According to HSE06, an O vacancy with 2 N in place of 2 O beside it near the interface of amorphous HfO2 on amorphous InGa3Zn2O8 (0.7 Å into the amorphous InGa3Zn2O8 from interface 1) (remark: one site in one model; shallow levels aren't counted; involves a charge at which two N have bonded as N2 or its anion; the defect moves or rebonds away from this site; a nearby site is lower; a lower state of another sort isn't counted; includes a wider rearrangement of the stack; a more oxidized form may be more stable) has a stable charge with the Fermi level at the VBM of amorphous InGa3Zn2O8 of 6 e.